- trigonal In<sub>2</sub>GaAlSb<sub>4</sub> (space group P3m1, #156): GGA-PBEsol (remark: doubtful) polycrystalline shear modulus in the Voigt-Reuss-Hill approximation 19.27 GPa, E<sub>VRH</sub> 50.85 GPa, c<sub>11</sub> 71.73 GPa, c<sub>12</sub> 41.85 GPa, c<sub>13</sub> 25.53 GPa, c<sub>33</sub> 94.19 GPa
- orthorhombic MnFeB<sub>2</sub> (space group Pmn2<sub>1</sub>, #31): MACE-MPA-0 (machine-learned potential) polycrystalline shear modulus in the Voigt-Reuss-Hill approximation 181.1 GPa, E<sub>VRH</sub> 421.2 GPa
- tetragonal Ba<sub>4</sub>Ru<sub>2</sub>TaNbO<sub>12</sub> (space group I4/mmm, #139): MACE-MPA-0 (machine-learned potential) polycrystalline shear modulus in the Voigt-Reuss-Hill approximation 71.18 GPa, E<sub>VRH</sub> 185.4 GPa, largest normal-mode wavenumber at the simulation cell's Brillouin-zone center 737.6 1/cm, mixing enthalpy with respect to P4/mmm Ba<sub>2</sub>RuNbO<sub>6</sub> and P4/mmm Ba<sub>2</sub>RuTaO<sub>6</sub> -0.030 meV/atom, ν (Hill average) 0.302, longitudinal sound speed in the polycrystalline material 5.902 km/s
- MoSeTe (space group P-6m2): rev-vdW-DF2 polycrystalline shear modulus in the Voigt-Reuss-Hill approximation 33.40 GPa, E<sub>VRH</sub> 80.43 GPa, c<sub>11</sub> 151.4 GPa, c<sub>12</sub> 35.86 GPa
- monoclinic HfZrTi<sub>2</sub>O<sub>8</sub> (space group Pm, #6): GGA-PBEsol polycrystalline shear modulus in the Voigt-Reuss-Hill approximation 23.34 GPa, E<sub>VRH</sub> 59.58 GPa, mixing enthalpy with respect to Pmc21 ZrTiO<sub>4</sub> and Pmc21 HfTiO<sub>4</sub> 0.117 meV/atom, ν (Hill average) 0.276, longitudinal sound speed in the polycrystalline material 4.505 km/s, speed of sound (shear waves, polycrystal) 2.505 km/s
- triclinic Y<sub>4</sub>Sc<sub>2</sub>AlInN<sub>8</sub> (space group P1, #1): MACE-MPA-0 (machine-learned potential) polycrystalline shear modulus in the Voigt-Reuss-Hill approximation 96.53 GPa, E<sub>VRH</sub> 237.6 GPa, largest normal-mode wavenumber at the simulation cell's Brillouin-zone center 587.4 1/cm, mixing enthalpy with respect to Cm Y<sub>2</sub>ScInN<sub>4</sub> and Cm Y<sub>2</sub>ScAlN<sub>4</sub> -1.672 meV/atom, ν (Hill average) 0.231, longitudinal sound speed in the polycrystalline material 7.101 km/s
- monoclinic Sc<sub>4</sub>AlInN<sub>6</sub> (space group C2/m, #12): MACE-MPA-0 (machine-learned potential) polycrystalline shear modulus in the Voigt-Reuss-Hill approximation 134.8 GPa, E<sub>VRH</sub> 330.4 GPa, largest normal-mode wavenumber at the simulation cell's Brillouin-zone center 617.7 1/cm, mixing enthalpy with respect to Immm Sc<sub>2</sub>InN<sub>3</sub> and Immm Sc<sub>2</sub>AlN<sub>3</sub> 4.192 meV/atom
- cubic SmScCo<sub>4</sub> (space group F-43m, #216): MACE-MPA-0 (machine-learned potential) polycrystalline shear modulus in the Voigt-Reuss-Hill approximation 25.52 GPa, E<sub>VRH</sub> 71.43 GPa, c<sub>11</sub> 140.6 GPa, c<sub>12</sub> 107.1 GPa, c<sub>44</sub> 33.87 GPa, largest normal-mode wavenumber at the simulation cell's Brillouin-zone center 240.5 1/cm
- Li2SeO4 (space group P21/c): SevenNet-0 (machine-learned potential) polycrystalline shear modulus in the Voigt-Reuss-Hill approximation 14.71 GPa, E<sub>VRH</sub> 38.53 GPa, largest normal-mode wavenumber at the simulation cell's Brillouin-zone center 870.6 1/cm, ν (Hill average) 0.310, longitudinal sound speed in the polycrystalline material 4.433 km/s, speed of sound (shear waves, polycrystal) 2.328 km/s
- monoclinic Sn<sub>2</sub>GeSi<sub>9</sub> (space group Cm, #8): GGA-PBEsol polycrystalline shear modulus in the Voigt-Reuss-Hill approximation 50.82 GPa, E<sub>VRH</sub> 125.5 GPa, largest normal-mode wavenumber at the simulation cell's Brillouin-zone center 468.8 1/cm, mixing enthalpy with respect to R3m GeSi<sub>3</sub> and R3m SnSi<sub>3</sub> 0.010 meV/atom, ν (Hill average) 0.234, H<sub>V</sub> (empirical estimate) 7.674 GPa
- monoclinic Ru<sub>2</sub>GeSi (space group P2<sub>1</sub>, #4): GGA-PBEsol polycrystalline shear modulus in the Voigt-Reuss-Hill approximation 99.59 GPa, E<sub>VRH</sub> 258.4 GPa
- trigonal CaAl<sub>2</sub>PbSi (space group P3m1, #156): PET-OMat-S (machine-learned potential) polycrystalline shear modulus in the Voigt-Reuss-Hill approximation 5.45 GPa, E<sub>VRH</sub> 15.74 GPa, c<sub>11</sub> 69.14 GPa, c<sub>12</sub> 47.48 GPa, c<sub>13</sub> 33.48 GPa, c<sub>33</sub> 57.23 GPa
- tetragonal CsRbK<sub>2</sub>Nb<sub>4</sub>O<sub>12</sub> (space group I4/mmm, #139): MACE-MPA-0 (machine-learned potential) polycrystalline shear modulus in the Voigt-Reuss-Hill approximation 102.3 GPa, E<sub>VRH</sub> 252.7 GPa, largest normal-mode wavenumber at the simulation cell's Brillouin-zone center 780.1 1/cm, ν (Hill average) 0.235, longitudinal sound speed in the polycrystalline material 7.547 km/s, speed of sound (shear waves, polycrystal) 4.441 km/s
- InGa2Al2As5 (space group Cm): PET-OMAD-S (machine-learned potential) polycrystalline shear modulus in the Voigt-Reuss-Hill approximation 33.11 GPa, E<sub>VRH</sub> 84.36 GPa, ν (Hill average) 0.274, H<sub>V</sub> (empirical estimate) 4.999 GPa, longitudinal sound speed in the polycrystalline material 4.725 km/s, speed of sound (shear waves, polycrystal) 2.636 km/s
- trigonal InGa<sub>5</sub>Al<sub>3</sub>Sb<sub>3</sub>As<sub>6</sub> (space group P31m, #157): PET-OMAD-S (machine-learned potential) polycrystalline shear modulus in the Voigt-Reuss-Hill approximation 30.51 GPa, E<sub>VRH</sub> 77.78 GPa, largest normal-mode wavenumber at the simulation cell's Brillouin-zone center 322.7 1/cm, mixing enthalpy with respect to P3m1 Ga<sub>2</sub>AlSbAs<sub>2</sub> and P3m1 In<sub>2</sub>AlSbAs<sub>2</sub> -5.875 meV/atom
- InCu3O2 (space group P2): MACE-MPA-0 (machine-learned potential) polycrystalline shear modulus in the Voigt-Reuss-Hill approximation 7.73 GPa, E<sub>VRH</sub> 22.16 GPa
- monoclinic ScIn<sub>2</sub>AlN<sub>4</sub> (space group Cm, #8): PET-OMAD-S+D3(BJ) (machine-learned potential) polycrystalline shear modulus in the Voigt-Reuss-Hill approximation 54.82 GPa, E<sub>VRH</sub> 147.0 GPa, ν (Hill average) 0.341, longitudinal sound speed in the polycrystalline material 6.433 km/s, speed of sound (shear waves, polycrystal) 3.160 km/s, Debye characteristic temperature from elastic data 443.5 K
- orthorhombic In<sub>2</sub>GaSb<sub>2</sub>Bi (space group Imm2, #44): GGA-PBEsol (remark: doubtful) polycrystalline shear modulus in the Voigt-Reuss-Hill approximation 20.64 GPa, E<sub>VRH</sub> 53.46 GPa, ν (Hill average) 0.295, longitudinal sound speed in the polycrystalline material 3.376 km/s, speed of sound (shear waves, polycrystal) 1.820 km/s, Debye characteristic temperature from elastic data 187.8 K
- YScAlN3 (space group P2/m): MACE-MPA-0 (machine-learned potential) polycrystalline shear modulus in the Voigt-Reuss-Hill approximation 109.8 GPa, E<sub>VRH</sub> 273.8 GPa, largest normal-mode wavenumber at the simulation cell's Brillouin-zone center 643.9 1/cm, ν (Hill average) 0.247, longitudinal sound speed in the polycrystalline material 8.217 km/s, speed of sound (shear waves, polycrystal) 4.766 km/s
- tetragonal SiGe<sub>5</sub>N<sub>8</sub> (space group I-4, #82): GGA-PBEsol polycrystalline shear modulus in the Voigt-Reuss-Hill approximation 106.4 GPa, E<sub>VRH</sub> 271.9 GPa, largest normal-mode wavenumber at the simulation cell's Brillouin-zone center 864.9 1/cm, mixing enthalpy with respect to I-43d Ge<sub>3</sub>N<sub>4</sub> and I-43d Si<sub>3</sub>N<sub>4</sub> 3.112 meV/atom, ν (Hill average) 0.277, H<sub>V</sub> (empirical estimate) 16.07 GPa
- Ga3Te4 (space group Fd-3m): PET-MAD-S 1.6 (machine-learned potential) polycrystalline shear modulus in the Voigt-Reuss-Hill approximation 13.26 GPa, E<sub>VRH</sub> 36.29 GPa, c<sub>11</sub> 52.35 GPa, c<sub>12</sub> 42.65 GPa, c<sub>44</sub> 25.28 GPa, ν (Hill average) 0.368
- trigonal Mg<sub>3</sub>ZnSi<sub>2</sub>O<sub>8</sub> (space group P-3m1, #164): rigid-ion Morse (force field) polycrystalline shear modulus in the Voigt-Reuss-Hill approximation 46.97 GPa, E<sub>VRH</sub> 123.8 GPa, c<sub>11</sub> 142.6 GPa, c<sub>12</sub> 88.11 GPa, c<sub>13</sub> 67.30 GPa, c<sub>33</sub> 332.2 GPa
- Ag3Cu2AuIn2 (space group Pmm2): PET-OMat-S (machine-learned potential) polycrystalline shear modulus in the Voigt-Reuss-Hill approximation 15.58 GPa, E<sub>VRH</sub> 43.67 GPa, largest normal-mode wavenumber at the simulation cell's Brillouin-zone center 185.6 1/cm, mixing enthalpy with respect to Pmm2 Ag<sub>3</sub>Cu<sub>3</sub>In<sub>2</sub> and Pmm2 Ag<sub>3</sub>Au<sub>3</sub>In<sub>2</sub> 0.465 meV/atom, ν (Hill average) 0.402, longitudinal sound speed in the polycrystalline material 3.064 km/s
- hexagonal Ca<sub>3</sub>Ag<sub>3</sub>P<sub>2</sub>As (space group P-62m, #189): GGA-PBEsol (remark: doubtful) polycrystalline shear modulus in the Voigt-Reuss-Hill approximation 45.93 GPa, E<sub>VRH</sub> 114.5 GPa, c<sub>11</sub> 131.0 GPa, c<sub>12</sub> 40.49 GPa, c<sub>13</sub> 50.57 GPa, c<sub>33</sub> 134.6 GPa
- orthorhombic MnCoNi<sub>2</sub> (space group Pmmm, #47): PET-OMat-S (machine-learned potential) (remark: not the ground state) polycrystalline shear modulus in the Voigt-Reuss-Hill approximation 70.70 GPa, E<sub>VRH</sub> 184.4 GPa
- cubic SnSi<sub>3</sub>Ge<sub>4</sub> (space group P-43m, #215): GFN1-xTB (tight binding) polycrystalline shear modulus in the Voigt-Reuss-Hill approximation 31.85 GPa, E<sub>VRH</sub> 83.67 GPa, mixing enthalpy with respect to F-43m SiGe and F-43m SnGe -25.62 meV/atom, ν (Hill average) 0.314, H<sub>V</sub> (empirical estimate) 4.810 GPa, longitudinal sound speed in the polycrystalline material 5.249 km/s
- monoclinic ScInGa<sub>2</sub>O<sub>6</sub> (space group Cm, #8): MACE-MPA-0 (machine-learned potential) polycrystalline shear modulus in the Voigt-Reuss-Hill approximation 58.96 GPa, E<sub>VRH</sub> 153.5 GPa, largest normal-mode wavenumber at the simulation cell's Brillouin-zone center 672.0 1/cm, mixing enthalpy with respect to C2/m InGaO<sub>3</sub> and C2/m ScGaO<sub>3</sub> 8.355 meV/atom, ν (Hill average) 0.302, longitudinal sound speed in the polycrystalline material 6.287 km/s
- rhombohedral CdAsSe<sub>3</sub> (space group R-3, #148): PET-OMAD-S+D3(BJ) (machine-learned potential) polycrystalline shear modulus in the Voigt-Reuss-Hill approximation 19.18 GPa, E<sub>VRH</sub> 31.29 GPa, c<sub>11</sub> 48.75 GPa, c<sub>12</sub> -12.22 GPa, c<sub>13</sub> -6.29 GPa, c<sub>33</sub> 23.95 GPa
- orthorhombic Zn<sub>4</sub>Te<sub>3</sub>Se (space group Amm2, #38): PET-OMAD-S (machine-learned potential) polycrystalline shear modulus in the Voigt-Reuss-Hill approximation 23.41 GPa, E<sub>VRH</sub> 60.97 GPa, largest normal-mode wavenumber at the simulation cell's Brillouin-zone center 198.5 1/cm, ν (Hill average) 0.302, longitudinal sound speed in the polycrystalline material 3.823 km/s, speed of sound (shear waves, polycrystal) 2.036 km/s
- tetragonal In<sub>3</sub>Sb<sub>2</sub>P (space group I-4m2, #119): r²SCAN polycrystalline shear modulus in the Voigt-Reuss-Hill approximation 23.94 GPa, E<sub>VRH</sub> 61.72 GPa, c<sub>11</sub> 87.38 GPa, c<sub>12</sub> 23.84 GPa, c<sub>13</sub> 37.37 GPa, c<sub>33</sub> 66.87 GPa
- Ti4CS (space group I-4m2): PET-OMat-S (machine-learned potential) polycrystalline shear modulus in the Voigt-Reuss-Hill approximation 45.90 GPa, E<sub>VRH</sub> 122.5 GPa, c<sub>11</sub> 292.4 GPa, c<sub>12</sub> 78.47 GPa, c<sub>13</sub> 67.85 GPa, c<sub>33</sub> 150.8 GPa
- orthorhombic Mg<sub>2</sub>Y<sub>4</sub>Ge<sub>3</sub>Sb (space group Amm2, #38): PET-MAD-S 1.6 (machine-learned potential) polycrystalline shear modulus in the Voigt-Reuss-Hill approximation 45.76 GPa, E<sub>VRH</sub> 111.2 GPa, largest normal-mode wavenumber at the simulation cell's Brillouin-zone center 255.3 1/cm, mixing enthalpy with respect to P4/mbm MgY<sub>2</sub>Ge<sub>2</sub> and P4/mbm MgY<sub>2</sub>Sb<sub>2</sub> 24.60 meV/atom